formula; symmetry; system; functional; remark; result
Pt(CH₃C(O)CHC(CH₂)O) adsorbate on the Pt(111) slab; -; -; optB88-vdW//rev-vdW-DF2; the same calculation in rev-vdW-DF2 missed its lab check; formation energy referenced to solid Pt and gas-phase CH₄, H₂O and H₂ 5.42 eV
reaction Ir(C2H4)2Cp(g) + 25/4 O2(g) → Ir(s) + 2 C2H4(g) + 5 CO2(g) + 5/2 H2O(g); -; -; ωB97M(2) with measured sublimation enthalpies; the same calculation in ωB97M-V missed its lab check; ΔH(298 K) of reaction -26.70 eV
carbon-doped oxide (SiCOH) with one CH3 for every three Si (amorphous Si₃₀C₁₀O₅₅H₃₀ model); -; reaction Si-CH3 + NH3 → Si-NH2 + CH4 of one molecule with one Si-CH3 bond, 1.83 Å bond selected for a low-energy activated complex, first shell of 3 O and 1 C for the attacked Si, 3 H and 1 Si for the leaving C, Si–C–neighbor angles 110°, 111°, 112°; r²SCAN+rVV10; the glass is a bond-switching model; "zero-point energy correction to the pre-reaction complex energy (relative to the free gas and the empty glass) 0.16 eV; transition-state ΔZPE with respect to the free molecule and the bare glass -0.04 eV; ΔE_ZPE for the reaction of the free gas with the empty glass, with the by-product removed to the gas phase -0.01 eV"
gas-phase reaction Zr(SiH3)(NMe2)3 → Zr(SiH3)(NMe2)2 + NMe2; -; -; a collision-limit estimate on r²SCAN-D4//PBE0-D3(BJ); not checked against measurements; "upper limit of log10 k∞ (k∞ in s⁻¹) at 200 °C -19.7; upper limit of log10 k∞ (k∞ in s⁻¹) at 300 °C -12.7; upper limit of log10 k∞ (k∞ in s⁻¹) at 400 °C -7.7"
aqueous Si-O hydrolysis of low-k OSG (cluster model Si(OSiH₃)(CH₃)₂-OSiH₃); -; 3 additional explicit water molecules, pure water, associative mechanism; ωB97M-V/SMD//B3LYP-D4; this method missed its lab check; "ΔG of the reactant complex vs. separated reactants (25 °C) 24.7 kJ mol⁻¹; free energy of the Si–O bond-forming transition state TS1 relative to the isolated reactants at 25 °C 125.3 kJ mol⁻¹; G(first intermediate, adduct) − G(separated reactants) at 25 °C 115.7 kJ mol⁻¹; Gibbs free energy change from the separated reactants to the second intermediate, an adduct, at 25 °C 129.4 kJ mol⁻¹; ΔG of the product complex vs. separated reactants (25 °C) 34.5 kJ mol⁻¹"
amorphous Ga-Zn oxide (Ga:Zn = 1:1); -; "O atom (bonded to 1 Ga and 2 Zn; 2.64 Å from the defect) at an O vacancy (charge 0; the missing O was bonded to 2 Ga and 1 Zn; nearest metals Ga at 1.4 Å, Zn at 1.8 Å, Ga at 2.1 Å, Ga at 3.3 Å and Zn at 3.3 Å)"; LAK on r²SCAN geometries; "such values missed their lab check; a learned potential made the glass"; ¹⁷O quadrupolar coupling constant C_Q 4.30 MHz
gas-phase dissociation SiH3(OMe) → SiH2(OMe) + H; -; -; ωB97M-V//ωB97X-D3(BJ); not checked against measurements; bond dissociation energy at 0 K 3.94 eV
the reaction CHCHCHC* → CHCHC* + CH* on Al-terminated RuAl(100); -; -; optB88-vdW//rev-vdW-DF2; not checked against measurements; energy change of the surface reaction, each species adsorbed on its own 0.58 eV
α-cristobalite SiO₂ (101) with silanol number α_OH = 4.9 nm⁻² (single silanols); -; "O atom (in C4H9AlO; bonded to C and Al; accepting an H bond from O) of the adsorbed product of the step O-AlMe(OiPr)* + H → O-AlMe(OCMe2)* + H2 (earlier: AlMe2(OiPr) monomer binds at O-H and loses Me as CH4), coverage = 0.61/nm2"; r²SCAN+rVV10; the product may have lower forms; "r(O-C) 1.38 Å; r(O-Al) 1.75 Å; r(H···A) as hydrogen-bond acceptor from O–H 1.64 Å; vertical distance above the highest heavy atom of the adsorbate-free surface 1.2 Å"
Rh₂LaGe₂; I4/mmm, No. 139; relaxed using the r2SCAN functional; r²SCAN + SOC; -; "(ρ₀λ)_a, constant mean free path 22.7 ×10⁻¹⁶ Ω m²; ρ₀λ product along c (constant mean free path approximation) 10.8 ×10⁻¹⁶ Ω m²; ρ_0λ from the directionally averaged conductivity in the constant-mean-free-path approximation 16.6 ×10⁻¹⁶ Ω m²"
the reaction Hdmpd* → dmpd* + H* on Ru(0001); -; Hdmpd: 2,4-dimethyl-1,3-pentadiene, dmpd: 2,4-dimethylpentadienyl; harmonic transition-state theory on optB88-vdW//rev-vdW-DF2; the same calculation in rev-vdW-DF2 missed its lab check on barriers; "log₁₀ of the forward rate constant k_f (s⁻¹) at 200 °C 8.5; log₁₀ of the forward rate constant k_f (s⁻¹) at 300 °C 9.3; log₁₀ of the forward rate constant k_f (s⁻¹) at 400 °C 9.8; log10 of the reverse rate coefficient in s⁻¹ per surface site at 300 °C, for unit coverages of the reacting species 4.7; common logarithm of the reaction probability per molecule striking the surface from the gas at 300 °C 0.0"
bare (100) face of TiN; -; "reaction [CH3O]* + Mo(NtBu)2(NMe2)2 → NMe2* + [CH3O]Mo(NtBu)2(NMe2) (Mo(NtBu)2(NMe2)2 = bis(tert-butylimido)bis(dimethylamido)molybdenum) at a full inhibitor layer of trimethoxy(propyl)silane (bound by Si(nPr)(OMe)3 → SiC5H13O2* + CH3O*; 1.7 per nm²), A = 1.78 nm², P = 10 Pa"; transition-state theory on rev-vdW-DF2//r²SCAN+rVV10; "not checked against measurements; a higher saddle may lie on the way; an unconfirmed saddle; with estimated vibrations"; "log10(k_−1/s⁻¹) for the reverse step at 250 °C 3.4; log10 of the probability of reaction per gas-surface collision at 250 °C -25.0"